ωB97X-D3(BJ) predicts that gaseous GeCl⁺ (singlet, cation of: chlorogermylidyne radical) has a stockholder (Hirshfeld) charge on Ge of 0.91 e and a stockholder (Hirshfeld) charge on Cl of 0.09 e.
DD-PBE0 on HSE06 geometries gives Fe at the Si position in 4H-SiC (4H polytype, charge 0, spin 2, on the hexagonal site of Si, about Cs symmetry, nucleus: Si with 4 C at 1.87 to 1.89 Å, 3.1 Å from the atom with the most spin, mean of 4 alike) (remark: the isotropic part lacks core polarization) a ²⁹Si isotropic hyperfine coupling constant of -8.29 MHz and an axial spin-dipolar term b of the ²⁹Si A-tensor (A∥ = a_iso + 2b) of -0.85 MHz.
r²SCAN molecular dynamics gives one impact of a neutral 6.8 eV Xe atom on bare Pt(111) (incident at 45° from the normal, on a line that passes 0.89 Å from Pt at the top and 1.11 Å from Pt at the top, slab at 0 K, depths below the host's highest atom, negative above it) (remark: one trajectory, not a mean) an instantaneous penetration depth of the projectile at 118.7 fs of -1.94 Å, an instantaneous penetration depth of the projectile at 141.7 fs of -2.06 Å, an instantaneous penetration depth of the projectile at 200.7 fs of -2.90 Å, an instantaneous penetration depth of the projectile at 229.4 fs of -3.36 Å, an instantaneous penetration depth of the projectile at 258.1 fs of -3.80 Å and an instantaneous penetration depth of the projectile at 315.9 fs of -4.69 Å.
PBEsol predicts that an Ir cluster (n = 4) deposited on α-cristobalite SiO2(101) with 4.9 Q³ (single) silanols per nm² (minimum-energy configuration found, non-reacted with the surface) (remark: the same calculation in r2SCAN+rVV10 missed its lab check; rests on an intact structure that is metastable against reacting with the surface) has an energy per atom above the bulk-metal reference of 3.74 eV, a per-atom atomisation energy of the adsorbed cluster into gas-phase atoms, leaving the clean slab of 4.63 eV and a fragmentation energy into adsorbed clusters of 2 and 2 atoms of 4.96 eV.
scalar-relativistic r²SCAN predicts that an isolated Na⁰–Xe⁰ atom pair (lowest state found, repulsive part of V(R), classical collision of moving Xe with stationary Na, lab-frame projectile energy) (remark: not checked against measurements) has a nuclear stopping cross-section S_n(E) at E = 671 eV of 665 eV Å², a nuclear stopping cross-section S_n(E) at E = 2013 eV of 1160 eV Å² and a nuclear stopping cross-section S_n(E) at E = 6711 eV of 1920 eV Å².
r²SCAN ΔSCF on r²SCAN+rVV10 geometries gives a surface Ir atom (bonded to 9 Ir, and to O of the adsorbate; 1.2 Å below the adsorbate-free surface's top heavy atom) beside intact adsorbed OH on Ir(111) with a quarter monolayer of O adsorbed at fcc hollows in a (2×2) pattern (adsorbed at an areal density of 0.98/nm²) an E_B(Ir 4f7/2) (E_F = 0, calibrated to one experimental line) of 60.78 eV, a ΔE_B(Ir 4f7/2) relative to the substrate line of -0.02 eV, an Ir 4f7/2 CLS in the initial-state approximation, relative to the substrate peak of -0.05 eV and a final-state (screening) contribution to the Ir 4f7/2 binding energy shift from the substrate line of 0.03 eV.
ωB97X-D3(BJ) gives gaseous ZnCl2(NH3) (name: amminedichlorozinc) a centre-to-ligand Zn–Cl distance of 2.144 Å, a distance between the zinc and nitrogen atoms of 2.121 Å, a chlorine–zinc–chlorine angle of 149 deg, a narrowest Cl–Zn–N angle of 105 deg and a maximum Cl-Zn-N angle of 106 deg.
r²SCAN on r²SCAN+rVV10 geometries gives an m-HfO2 (110) slab in vacuum (P21/c, 8 cation layers) (38 Å² surface cell, 1 H2O added to each of the top and bottom faces) (remark: the same calculation in r2SCAN+rVV10 missed its lab check) a surface energy (mean of both faces, relative to the crystal and free H2O at 0 K) of 0.82 J/m^2 and a binding energy per adsorbed H2O relative to the pristine film (negative for favorable binding) of -1.994 eV.